Calculated properties

crystal & system & theory & remark & result \\
\hline
amorphous In-Ga-O with In:Ga = 1:5 & Ga atom (bonded to 5 O; 3.56 Å from the defect) at an O vacancy (charge +2; the missing O was bonded to 3 Ga; nearest metals Ga at 2.1 Å, Ga at 2.5 Å, Ga at 2.8 Å, Ga at 3.1 Å and Ga at 3.2 Å) & LAK on r2SCAN geometries & such values missed their lab check; a learned potential made the glass & nuclear quadrupole coupling constant C_Q of ⁷¹Ga -23.2 MHz \\
amorphous Ga-Zn-O with Ga:Zn = 1:1 & Ga atom (bonded to 4 O; 3.96 Å from the defect) at interstitial H (charge -1; as a hydroxyl; nearest metals Zn at 2.2 Å, Zn at 2.3 Å, Ga at 2.4 Å, Ga at 2.5 Å and Zn at 2.6 Å) & r²SCAN & such values missed their lab check; a learned potential made the glass; metals trap two of the electrons; includes a lasting rearrangement of the glass & nuclear quadrupole coupling constant C_Q of ⁷¹Ga -13.2 MHz; η (EFG) 0.76 \\
amorphous 1:4:1 indium-gallium-zinc oxide & Ga atom (bonded to 5 O at 1.83 to 2.18 Å), pristine, quenched model 7 & r²SCAN & such values missed their lab check; a learned potential made the glass & nuclear quadrupole coupling constant C_Q of ⁷¹Ga -31.9 MHz; η (EFG) 0.44 \\
Ga2O3 in the amorphous state & Ga atom (bonded to 4 O; 2.71 Å from the defect) at an O vacancy (charge +2; the missing O was bonded to 3 Ga; nearest metals Ga at 1.4 Å, Ga at 2.0 Å, Ga at 2.3 Å, Ga at 2.7 Å and Ga at 3.3 Å) & r²SCAN & such values missed their lab check; a learned potential made the glass & nuclear quadrupole coupling constant C_Q of ⁷¹Ga -8.0 MHz; η (EFG) 0.47 \\
amorphous 3:2:1 indium-gallium-zinc oxide & Ga atom (bonded to 4 O; 3.45 Å from the defect) at interstitial H (charge -1; as H on metal; nearest metals Zn at 1.7 Å, In at 2.0 Å, Ga at 3.0 Å, In at 3.3 Å and Zn at 3.4 Å) & r²SCAN & such values missed their lab check; a learned potential made the glass; usually not the lowest form at this charge; includes a lasting rearrangement of the glass & nuclear quadrupole coupling constant C_Q of ⁷¹Ga -21.8 MHz; η (EFG) 0.78 \\
amorphous Ga-Zn-O with Ga:Zn = 5:1 & Ga atom (bonded to 4 O; 2.55 Å from the defect) at interstitial H (charge -1; as a hydroxyl; nearest metals Zn at 2.5 Å, Ga at 2.5 Å, Ga at 2.6 Å, Ga at 2.6 Å and Ga at 2.8 Å) & LAK on r2SCAN geometries & such values missed their lab check; a learned potential made the glass; metals trap two of the electrons; the sign means little, as η is near 1 & nuclear quadrupole coupling constant C_Q of ⁷¹Ga -8.2 MHz \\
amorphous Ga-Zn-O with Ga:Zn = 2:1 & Ga atom (bonded to 4 O; 3.70 Å from the defect) at an O vacancy holding one H (charge -1; as H on metal; the missing O was bonded to 3 Ga; nearest metals Ga at 1.6 Å, Ga at 1.7 Å, Ga at 2.2 Å, Zn at 3.3 Å and Ga at 3.5 Å) & LAK on r2SCAN geometries & such values missed their lab check; a learned potential made the glass; metals trap two of the electrons & nuclear quadrupole coupling constant C_Q of ⁷¹Ga 19.8 MHz \\
amorphous 2:3:1 indium-gallium-zinc oxide & Ga atom (bonded to 4 O; 3.50 Å from the defect) at interstitial H (charge +1; as a hydroxyl; nearest metals Ga at 2.5 Å, In at 2.6 Å, In at 2.8 Å, In at 2.8 Å and In at 3.1 Å) & HSE06 on r2SCAN geometries & such values missed their lab check; a learned potential made the glass & nuclear quadrupole coupling constant C_Q of ⁷¹Ga -17.8 MHz \\
low-density a-InGaZnO4 model with ρ = 5.24 g·cm⁻³ & Ga atom (bonded to 4 O; 3.86 Å from the defect) at an O vacancy (charge 0; the missing O was bonded to 2 Ga and 1 Zn; nearest metals Ga at 1.3 Å, Ga at 1.5 Å, Zn at 3.1 Å, Ga at 3.9 Å and In at 3.9 Å) & r²SCAN & such values missed their lab check; a learned potential made the glass & nuclear quadrupole coupling constant C_Q of ⁷¹Ga -7.7 MHz; η (EFG) 0.66 \\
amorphous In-Ga-Zn oxide (In:Ga:Zn = 2:1:3) & Ga atom (bonded to 4 O; 3.15 Å from the defect) at interstitial H (charge -1; as a hydroxyl; nearest metals Zn at 2.5 Å, Ga at 2.7 Å, Zn at 2.7 Å, In at 2.9 Å and In at 2.9 Å) & HSE06 on r2SCAN geometries & such values missed their lab check; a learned potential made the glass; it may ionize in a larger cell; metals trap two of the electrons, and in HSE06 such forms are almost never as stable as charge +1; includes a lasting rearrangement of the glass & nuclear quadrupole coupling constant C_Q of ⁷¹Ga -15.2 MHz \\
amorphous In-Ga oxide (In:Ga = 2:1) & Ga atom (bonded to 5 O; 3.31 Å from the defect) at interstitial H (charge +1; as a hydroxyl; nearest metals In at 2.5 Å, In at 2.6 Å, In at 2.8 Å, Ga at 2.9 Å and In at 3.0 Å) & HSE06 on r2SCAN geometries & such values missed their lab check; a learned potential made the glass; includes a lasting rearrangement of the glass & nuclear quadrupole coupling constant C_Q of ⁷¹Ga 17.3 MHz \\
amorphous In-Ga-O with In:Ga = 1:1 & Ga atom (neighbours O at 1.84, 1.85, 1.90 and 2.11 Å; H at 1.76 Å; nearest metal Ga at 2.88 Å; 1.76 Å from the defect) at interstitial H (charge -1; as H on metal; nearest metals Ga at 1.8 Å, In at 1.9 Å, In at 3.0 Å, In at 3.6 Å and In at 3.7 Å) & LAK on r2SCAN geometries & such values missed their lab check; a learned potential made the glass; usually not the lowest form at this charge; includes a lasting rearrangement of the glass & nuclear quadrupole coupling constant C_Q of ⁷¹Ga -17.4 MHz; η (EFG) 0.72 \\
amorphous 1:1:4 indium-gallium-zinc oxide & Ga atom (with a share of the trapped electrons; neighbours O at 1.89, 1.90 and 2.00 Å; nearest metal Ga at 2.65 Å; 1.51 Å from the defect) at an O vacancy (charge 0; the missing O was bonded to 2 Ga and 2 Zn; nearest metals Ga at 1.5 Å, Ga at 1.6 Å, Zn at 2.5 Å, Zn at 2.8 Å and Zn at 3.3 Å) & LAK on r2SCAN geometries & such values missed their lab check; a learned potential made the glass; includes a lasting rearrangement of the glass; the sign means little, as η is near 1 & nuclear quadrupole coupling constant C_Q of ⁷¹Ga 19.1 MHz; η (EFG) 0.92 \\
amorphous In-Ga-O with In:Ga = 1:2 & Ga atom (bonded to 4 O at 1.83 to 1.94 Å), pristine, quenched model 5 & HSE06 on r2SCAN geometries & such values missed their lab check; a learned potential made the glass & nuclear quadrupole coupling constant C_Q of ⁷¹Ga -21.7 MHz \\
amorphous 1:2:1 indium-gallium-zinc oxide & Ga atom (neighbours O at 1.90, 1.92, 1.99 and 2.01 Å; H at 1.63 Å; nearest metal Ga at 2.84 Å; 1.63 Å from the defect) at interstitial H (charge -1; as H on metal; nearest metals Ga at 1.6 Å, Ga at 1.8 Å, Ga at 2.8 Å, In at 3.0 Å and Ga at 3.2 Å) & LAK on r2SCAN geometries & such values missed their lab check; a learned potential made the glass; usually not the lowest form at this charge & nuclear quadrupole coupling constant C_Q of ⁷¹Ga 14.1 MHz; η (EFG) 0.18 \\
amorphous In-Ga-Zn oxide (In:Ga:Zn = 1:3:6) & Ga atom (with a share of the trapped electrons; neighbours O at 1.90, 1.94 and 1.99 Å; nearest metal Zn at 2.47 Å; 1.79 Å from the defect) at an O vacancy holding one H (charge -1; as H on metal; the missing O was bonded to 1 Ga and 3 Zn; nearest metals Zn at 1.7 Å, Ga at 1.8 Å, Zn at 2.1 Å, Zn at 2.1 Å and Ga at 3.4 Å) & r²SCAN & such values missed their lab check; a learned potential made the glass; it may ionize in a larger cell; metals trap two of the electrons, and in HSE06 such forms are almost never as stable as charge +1 & nuclear quadrupole coupling constant C_Q of ⁷¹Ga -23.0 MHz; η (EFG) 0.57 \\